Calculated properties

Calculations on the reaction O-AlMe(OiPr)* + H2O2 → O-Al(OMe)(OiPr)* + H2O (oxidant's insertion; following O-H* + AlMe2(OiPr) → O-AlMe(OiPr)* + CH4; the grafted Al is bonded to one O and one OH of the surface) on α-cristobalite SiO2(101) with a single-silanol surface concentration of 4.9 × 10¹⁴ cm⁻² (slab area 1.63 nm² per cell) with HSE06-D3(BJ)//r2SCAN+rVV10 yield a computed gap of the thin slab with its surface states (before the step) of 6.22 eV, a highest occupied level of the slab (before the step, relative to vacuum) of -7.50 eV, a lowest unoccupied level of the slab (before the step, relative to vacuum) of -1.28 eV, a computed gap of the thin slab with its surface states (after the step, with any gaseous product gone) of 6.02 eV, a highest occupied level of the slab (after the step, with any gaseous product gone, relative to vacuum) of -7.31 eV and a lowest unoccupied level of the slab (after the step, with any gaseous product gone, relative to vacuum) of -1.29 eV. Calculations on the reaction PH2* + H* → PH* + H2(g) (elimination from an adsorbed fragment; the group's H leaves with the other site's H) at two bonded surface atoms (Ge-PH2 and Ge-H) on otherwise H-terminated Si(110) (slab area 1.25 nm² per cell) with HSE06-D3(BJ)//r2SCAN+rVV10 (remark: its k-points omit Γ, so the gap may be too wide) yield a computed gap of the thin slab with its surface states (before the step) of 2.47 eV, a highest occupied level of the slab (before the step, relative to vacuum) of -5.53 eV, a lowest unoccupied level of the slab (before the step, relative to vacuum) of -3.05 eV and a computed gap of the thin slab with its surface states (at the transition state) of 1.51 eV. Calculations on the reaction GeH4(g) → GeH3* + H* (dissociative adsorption; GeH3 goes to the C atom and H to the Si atom) at two bonded surface atoms (bare Si and bare C) on (11-20)-oriented 4H-SiC with an otherwise H-saturated surface (slab area 1.07 nm² per cell) with HSE06-D3(BJ)//r2SCAN+rVV10 (remark: its k-points omit Γ, so the gap may be too wide) yield a computed gap of the thin slab with its surface states (before the step) of 2.69 eV, a highest occupied level of the slab (before the step, relative to vacuum) of -5.43 eV, a lowest unoccupied level of the slab (before the step, relative to vacuum) of -2.74 eV, a computed gap of the thin slab with its surface states (at the transition state) of 2.67 eV and a computed gap of the thin slab with its surface states (with the products adsorbed) of 4.54 eV. Calculations on the etch step (*Si)2(*SiH)SiH + H2O2(g) → (*Si)(*SiH)SiH(OH) + *Si(OH) (H2O2 breaking the Si-Si back bond; doped with As; As in place of a subsurface Si, two bonds from the site) on (2×1)-reconstructed Si(100) surface with each dimer atom capped by a single H (supercell cross-section 1.18 nm²) with HSE06-D3(BJ)//r2SCAN+rVV10 (remark: a state is metallic, and so sensitive to the k-mesh; its electronic state is in doubt; its k-points omit Γ, so the gap may be too wide) yield a computed gap of the thin slab with its surface states (before the step) of 0.00 eV. Calculations on the etch step (*NH)2(*O)Si(OH) + HF(g) → (*NH)2SiF(OH) + *OH (HF breaking the Si-O back bond) on a-Si2N2O (1.7 NH2 nm⁻², 3.4 OH nm⁻², 3.4 NH nm⁻²) (fourfold-coordinated Si, initially 1.62/1.66 Å from its O neighbors and 1.70/1.73 Å from its N neighbors, 1.66 Å bond dissociates, 1.18 nm² simulation cell) with HSE06-D3(BJ)//r2SCAN+rVV10 (remark: its edge-sharing tetrahedra may be unusually reactive; one patch of a glass that a learned potential made; one site of one small amorphous model; the product has a lower form; the surface is metastable, as it has a lower form) yield a computed gap of the thin slab with its surface states (with the products adsorbed) of 5.20 eV. With HSE06-D3(BJ)//r2SCAN+rVV10, we obtain for the reaction O-H* + AlMe2Cl → O-AlMeCl* + CH4 (first ligand exchange) on amorphous HfO2 with 6.7 OH per nm² (1.19 nm² cell) (remark: one patch of a glass that a learned potential made; other bonds change too) a computed gap of the thin slab with its surface states (at the transition state) of 5.22 eV, a computed gap of the thin slab with its surface states (after the step, with any gaseous product gone) of 5.31 eV, a highest occupied level of the slab (after the step, with any gaseous product gone, relative to vacuum) of -7.32 eV and a lowest unoccupied level of the slab (after the step, with any gaseous product gone, relative to vacuum) of -2.01 eV. Calculations on the etch step (*N)3Si(OH) + H2O(g) → (*N)2Si(OH)2 + *NH (H2O breaking the Si-N back bond, with a neighbouring group of the surface as the proton's relay) on a-Si3N4 (NH2 areal density = 4.3 nm⁻², NH areal density = 4.3 nm⁻²) (Si center, neighbors before reaction O (1.65 Å), N (1.73 Å), N (1.78 Å) and N (1.79 Å), scission of the 1.73 Å bond, 1.16 nm² cell) with HSE06-D3(BJ)//r2SCAN+rVV10 (remark: one patch of a glass that a learned potential made; one site of one small amorphous model; the surface is metastable, as it has a lower form) yield a computed gap of the thin slab with its surface states (before the step) of 4.40 eV, a highest occupied level of the slab (before the step, relative to vacuum) of -5.23 eV and a lowest unoccupied level of the slab (before the step, relative to vacuum) of -0.84 eV. With r2SCAN+rVV10, we obtain for the etch step *AsH + HF(g) → F (on 1 In) + *AsH-H (HF splitting its H-F bond; once the site has reacted with 1 HF) on bare (110)-oriented In0.5Ga0.5As substrate (supercell cross-section 1.46 nm²) (remark: its k-points omit Γ, so the gap may be too wide; the alloy is an ordered stand-in) a computed gap of the thin slab with its surface states (before the step) of 1.65 eV and a computed gap of the thin slab with its surface states (with the products adsorbed) of 1.64 eV. Calculations on the etch step PF3(g) → F (on 1 In) + PF2 (on 1 As) (PF3 breaking its P-F bond) on bare InAs(110) (1.57 nm² cell) with HSE06-D3(BJ)//r2SCAN+rVV10 (remark: its k-points omit Γ, so the gap may be too wide) yield a computed gap of the thin slab with its surface states (before the step) of 1.99 eV, a highest occupied level of the slab (before the step, relative to vacuum) of -5.54 eV, a lowest unoccupied level of the slab (before the step, relative to vacuum) of -3.55 eV and a computed gap of the thin slab with its surface states (with the products adsorbed) of 2.01 eV. Calculations on the etch step (*Ge)Ge(OH)3 + HF(g) → *GeH + GeF(OH)3(g) (HF breaking the last Ge-Ge back bond; once the site has reacted with 2 H2O) on Ge(100)-(2×1), with one H on each dimer atom (1.28 nm² cell) with HSE06-D3(BJ)//r2SCAN+rVV10 (remark: its k-points omit Γ, so the gap may be too wide; may include the relief of strain in an etched pit) yield a computed gap of the thin slab with its surface states (after the step, with any gaseous product gone) of 1.88 eV, a highest occupied level of the slab (after the step, with any gaseous product gone, relative to vacuum) of -5.14 eV and a lowest unoccupied level of the slab (after the step, with any gaseous product gone, relative to vacuum) of -3.26 eV. With HSE06-D3(BJ)//r2SCAN+rVV10, we obtain for the etch step CHF3(g) → CF2 (near the surface, with no covalent bond to it) + F (on 1 Sn) + H (on 1 O) (CHF3 breaking its C-F bond) on bare SnO2 rutile (110) (supercell cross-section 1.29 nm²) (remark: other bonds change too; sensitive to the slab's thickness) a computed gap of the thin slab with its surface states (at the transition state) of 2.44 eV. Calculations on the reaction O-H* + SnCl4 → O-SnCl3* + HCl (first ligand exchange) on amorphous InGaZnO4 with 6.9 OH per nm² (1.16 nm² cell) with HSE06-D3(BJ)//r2SCAN+rVV10 (remark: one patch of a glass that a learned potential made) yield a computed gap of the thin slab with its surface states (before the step) of 3.01 eV, a highest occupied level of the slab (before the step, relative to vacuum) of -6.69 eV and a lowest unoccupied level of the slab (before the step, relative to vacuum) of -3.68 eV. With HSE06-D3(BJ)//r2SCAN+rVV10, we obtain for the reaction O-TiCl3* + H2O → O-TiCl2(OH)* + HCl (co-reactant's ligand exchange; following O-H* + TiCl4 → O-TiCl3* + HCl; the grafted Ti is bonded to two O and one OH of the surface) on hydroxylated monoclinic ZrO2 (001) with a bridging OH density of 7.5 nm⁻² (slab area 1.07 nm² per cell) a computed gap of the thin slab with its surface states (before the step) of 4.09 eV, a highest occupied level of the slab (before the step, relative to vacuum) of -8.36 eV, a lowest unoccupied level of the slab (before the step, relative to vacuum) of -4.28 eV, a computed gap of the thin slab with its surface states (after the step, with any gaseous product gone) of 4.52 eV, a highest occupied level of the slab (after the step, with any gaseous product gone, relative to vacuum) of -8.31 eV and a lowest unoccupied level of the slab (after the step, with any gaseous product gone, relative to vacuum) of -3.78 eV. Calculations on the etch step CH2F2(g) → CH2F (on 1 O) + F (on 2 Ga), with the surface's O-Ga formed (CH2F2 breaking its C-F bond) on pristine β-Ga2O3(010) (supercell cross-section 1.37 nm²) with HSE06-D3(BJ)//r2SCAN+rVV10 (remark: the surface is metastable, as it has a lower form) yield a computed gap of the thin slab with its surface states (before the step) of 3.06 eV, a highest occupied level of the slab (before the step, relative to vacuum) of -7.21 eV, a lowest unoccupied level of the slab (before the step, relative to vacuum) of -4.16 eV, a computed gap of the thin slab with its surface states (at the transition state) of 3.10 eV and a computed gap of the thin slab with its surface states (with the products adsorbed) of 3.06 eV. With HSE06-D3(BJ)//r2SCAN+rVV10, we obtain for a neutral P atom on C's site in H-terminated 4H-SiC(11-20) (slab area 1.07 nm² per cell) (remark: its k-points omit Γ, so the gap may be too wide) a computed gap of the thin slab with its surface states (with P in the third atomic layer) of 0.75 eV, a highest occupied level of the slab (with P in the third atomic layer, relative to vacuum) of -2.62 eV, a lowest unoccupied level of the slab (with P in the third atomic layer, relative to vacuum) of -1.87 eV, a computed gap of the thin slab with its surface states (with P in the fourth atomic layer) of 0.73 eV, a highest occupied level of the slab (with P in the fourth atomic layer, relative to vacuum) of -2.62 eV and a lowest unoccupied level of the slab (with P in the fourth atomic layer, relative to vacuum) of -1.89 eV. Calculations on the etch step CHF3(g) → CF2 (near the surface, with no covalent bond to it) + F (on 1 Ga) + H (on 1 N) (CHF3 breaking its C-F bond) on bare (10-10)-oriented GaN substrate (supercell cross-section 0.99 nm²) with HSE06-D3(BJ)//r2SCAN+rVV10 (remark: other bonds change too) yield a computed gap of the thin slab with its surface states (at the transition state) of 2.74 eV. Calculations on the etch step NF3(g) → F (on 1 Zn) + F (on 2 Zn) + NF (on 1 O), with the surface's Zn-O formed, and Zn-O parted (NF3 breaking its N-F bond) on bare wz-ZnO(10-10) slab (supercell cross-section 1.34 nm²) with HSE06-D3(BJ)//r2SCAN+rVV10 yield a computed gap of the thin slab with its surface states (before the step) of 2.51 eV, a highest occupied level of the slab (before the step, relative to vacuum) of -6.72 eV, a lowest unoccupied level of the slab (before the step, relative to vacuum) of -4.21 eV, a computed gap of the thin slab with its surface states (at the transition state) of 2.47 eV and a computed gap of the thin slab with its surface states (with the products adsorbed) of 2.55 eV. With r2SCAN+rVV10, we obtain for the reaction C2H5* + H* → C2H6(g) (recombinative desorption) at two top atoms that face each other across a trough (Al-C2H5 and N-H) on AlN(10-10), otherwise clean (slab area 1.23 nm² per cell) (remark: its k-points omit Γ, so the gap may be too wide; the initial surface has a lower form) a computed gap of the thin slab with its surface states (before the step) of 2.68 eV. With HSE06-D3(BJ)//r2SCAN+rVV10, we obtain for the etch step *InF2 + *O + HF(g) + H2O(g) → *InF2-F + *O-H + H2O(g) (HF splitting its H-F bond over InF2 and O, with H2O as the proton's relay) on fluorinated bixbyite In2O3(111) at a bridging F coverage of 3.4 nm⁻² (supercell cross-section 1.78 nm²) a computed gap of the thin slab with its surface states (before the step) of 2.70 eV, a highest occupied level of the slab (before the step, relative to vacuum) of -7.98 eV, a lowest unoccupied level of the slab (before the step, relative to vacuum) of -5.27 eV, a computed gap of the thin slab with its surface states (after the step, with any gaseous product gone) of 2.72 eV, a highest occupied level of the slab (after the step, with any gaseous product gone, relative to vacuum) of -8.17 eV and a lowest unoccupied level of the slab (after the step, with any gaseous product gone, relative to vacuum) of -5.45 eV.